Computed values

- TiMo7 in P4/mmm: HSE06 hybrid DFT energy of formation -0.08 eV per atom